According to r²SCAN, AgPb4Se4S4 (space group No. 160) has a mean density of states in a window of roughly ±0.4 eV centred on EF of 0.401 states/eV per atom. At the DFT-LDA level, FeSb (iron monoantimonide) (space group No. 194) (spins alternating (0001) planes) shows a mean density of states in a window of roughly ±0.4 eV centred on EF of 1.385 states/eV per atom and a largest atomic spin magnetic moment of 0.000 μ_B. According to GGA-PBEsol, VSn3S8 (space group No. 10) (-2.4% uniaxial strain along [010], other dimensions held) has a mean density of states in a window of roughly ±0.4 eV centred on EF of 0.316 states/eV per atom, a spin polarization near the Fermi level of 42.30 % and a largest atomic spin magnetic moment of 0.684 μ_B. According to SCAN, CeIr3 (space group R-3m) (remark: doubtful: the average over energy may be far from the value at the Fermi level itself, and can even change the other way) has a mean density of states in a window of roughly ±0.4 eV centred on EF of 1.177 states/eV per atom. According to GGA-PBEsol, Ruddlesden–Popper Sr3V2O7 (space group I4/mmm) (+2% uniaxial strain along [001], other dimensions held) has a mean density of states in a window of roughly ±0.4 eV centred on EF of 0.308 states/eV per atom, a strain energy per atom of 3.523 meV atom⁻¹ and an applied uniaxial stress (σ > 0 for tension) of 4.981 GPa. According to AM05, MgNi2P (space group No. 62) has a mean density of states in a window of roughly ±0.4 eV centred on EF of 0.388 states/eV per atom. At the r²SCAN level, Co3NiSi8 (space group No. 65) shows a mean density of states in a window of roughly ±0.4 eV centred on EF of 0.241 states/eV per atom. According to DFT-LDA, ZrRe2O8 (space group No. 164) has a mean density of states in a window of roughly ±0.4 eV centred on EF of 0.376 states/eV per atom.